Calculated properties

Within DFT (PBEsol), Br substituting for S in zinc-blende ZnS (F-43m) (25% Br) is found to have a lattice constant a of 5.542 Å, a mean distance from the doped site to its 4 nearest neighbours of 2.882 Å and a change in volume per atom of 10.78 %.

Within DFT (PBEsol), a Cd_Al center (site 1 of 2) in Ga2Al2AsSb3 (R3m, rhombohedral) (1 of 8 replaced) is found to have a lattice constant a of 4.260 Å, a lattice constant c of 42.26 Å, a mean distance from the doped site to its 4 nearest neighbours of 2.730 Å and a change in volume per atom of 0.579 %.

Within DFT (r2SCAN), Mg substituting for In in wurtzite InN (P63mc) (1 in 18) is found to have a lattice constant a of 3.540 Å, a lattice constant c of 5.710 Å, a mean distance from the doped site to its 4 nearest neighbours of 2.103 Å and a change in volume per atom of -0.954 %.

Within DFT (PBE), a S_As center (3-fold site) in a sheet of arsenic telluride (dopant: S, 25%) is found to have a lattice constant a of 4.165 Å, a lattice constant b of 10.05 Å, a height between the outermost atoms of 6.136 Å, a mean distance from the doped site to its 3 nearest neighbours of 2.622 Å and a change in area per atom of 1.622 %.

Cd3STe2 (Cm, monoclinic) was studied in DFT (r2SCAN), where its lattice constant a equals 19.43 Å, its lattice constant b equals 4.483 Å, its lattice constant c equals 8.987 Å, its density equals 5.448 g/cm³, its mean distance to the nearest neighbour equals 2.669 Å and its β of the conventional cell equals 103.4 °.

Within DFT (PBE), Ni3Zn2Ga (P4/mmm) is found to have a lattice constant a of 2.786 Å, a lattice constant c of 9.456 Å, a density of 8.522 g/cm³, a mean distance to the nearest neighbour of 2.508 Å and a shortest distance between two atoms of 2.496 Å.

Within PBE+D3(BJ), WMoS4 (P-6m2, hexagonal) (at a (0001) biaxial strain of +3%) is found to have a lattice constant a of 3.245 Å and a lattice constant c of 11.99 Å.

A Pd_Pt center (next to 2 Au and 10 Pt) in Pt7Au (Fm-3m, cubic) (dopant: Pd, 14.3%) was studied in DFT (PBEsol), where its lattice constant a equals 7.861 Å, its mean distance from the doped site to its 12 nearest neighbours equals 2.779 Å and its change in volume per atom equals -0.479 %.

Within DFT (PBEsol), Au2CoSn (P4mm, tetragonal) is found to have a lattice constant a of 3.311 Å, a lattice constant c of 6.006 Å, a density of 14.41 g/cm³, a mean distance to the nearest neighbour of 2.720 Å and a mean distance from Co to its 10 nearest neighbours of 2.772 Å.

Within DFT (PBE), a N_O center (site 1 of 3) in MgZnGeO4 (C2/m, monoclinic) (dopant: N, 12.5%) is found to have a lattice constant a of 10.37 Å, a lattice constant b of 6.144 Å, a lattice constant c of 5.091 Å, a mean distance from the doped site to its nearest neighbour of 1.784 Å and a change in volume per atom of 0.501 %.

Within PBE+D3(BJ), a N_S center (site 2 of 3) in W4S3Se5 (P3m1, trigonal) (1 of 9 replaced) is found to have a lattice constant a of 3.225 Å, a lattice constant c of 24.94 Å, a mean distance from the doped site to its 3 nearest neighbours of 2.019 Å and a change in volume per atom of -0.887 %.

In2GaSb3 (P3m1, trigonal) (+2% in-plane biaxial strain, (0001)-oriented (pseudocubic {111})) was studied in DFT (PBEsol), where its lattice constant a equals 4.607 Å and its lattice constant c equals 10.95 Å.

niobium carbide (P6_3/mmc, hexagonal) was studied in DFT (PBE), where its lattice constant a equals 3.118 Å, its lattice constant c equals 5.346 Å, its density equals 7.740 g/cm³, its mean distance to the nearest neighbour equals 2.242 Å and its shortest distance between two atoms equals 2.242 Å. In the lab, NbC (face-centred cubic, Fm-3m) shows a density of 7.82 g/cm³.

Within DFT (PBEsol), Ge substituting for P (site 3 of 7) in Ga4Al4P7As (P3m1) (4.76% Ge) is found to have a lattice constant a of 3.867 Å, a lattice constant c of 25.58 Å, a mean distance from the doped site to its 4 nearest neighbours of 2.417 Å and a change in volume per atom of 0.530 %.

Within DFT (PBEsol), Al2Co (P-3m1, trigonal) is found to have a lattice constant a of 2.760 Å, a lattice constant c of 6.057 Å, a density of 4.691 g/cm³, a mean distance to the nearest neighbour of 2.428 Å and a mean distance from Co to its 6 nearest neighbours of 2.428 Å.

Within DFT (PBEsol), In3Al2P5 (R3m, rhombohedral) is found to have a lattice constant a of 4.039 Å, a lattice constant c of 49.56 Å, a density of 3.936 g/cm³, a mean distance to the nearest neighbour of 2.443 Å and a shortest distance between two atoms of 2.356 Å.

A Cd_Na center (9-fold site) in hexagonal sodium antimonide (P6_3/mmc, hexagonal) (1 of 18 replaced) was studied in DFT (PBEsol), where its lattice constant a equals 5.295 Å, its lattice constant c equals 9.521 Å, its mean distance from the doped site to its 9 nearest neighbours equals 3.207 Å and its change in volume per atom equals 0.299 %.

HfSnS2Se2 (Pm) was studied in PBE+D3(BJ), where its lattice constant a equals 5.985 Å, its lattice constant b equals 3.678 Å, its lattice constant c equals 6.526 Å, its density equals 6.003 g/cm³, its mean distance to the nearest neighbour equals 2.580 Å and its β of the conventional cell equals 91.08 °.

Pt2GeSi (Pmn21) was studied in DFT (PBEsol), where its lattice constant a equals 3.631 Å, its lattice constant b equals 5.705 Å, its lattice constant c equals 5.998 Å, its density equals 13.12 g/cm³, its mean distance to the nearest neighbour equals 2.458 Å and its shortest distance between two atoms equals 2.420 Å.

As substituting for Se in PdSe2 (Pa-3) (1 in 16) was studied in DFT (PBE), where its lattice constant a equals 6.257 Å, its mean distance from the doped site to its 4 nearest neighbours equals 2.539 Å and its change in volume per atom equals -0.543 %.

ReAl6 (Cmcm, orthorhombic) was studied in DFT (PBE), where its lattice constant a equals 7.632 Å, its lattice constant b equals 6.629 Å and its lattice constant c equals 9.061 Å.

Within r2SCAN+D3(BJ), a Hg_Zn center in SnZnTe2 (R3m, rhombohedral) (1 of 7 replaced) is found to have a lattice constant a of 4.287 Å, a lattice constant c of 25.16 Å, a mean distance from the doped site to its 4 nearest neighbours of 2.785 Å and a change in volume per atom of 1.364 %.

ZrCuSi2 (P4/nmm) was studied in DFT (PBEsol), where its lattice constant a equals 3.677 Å and its lattice constant c equals 8.953 Å.

SnSi7C8 (R3m) was studied in DFT (PBE), where its lattice constant a equals 3.159 Å and its lattice constant c equals 62.16 Å.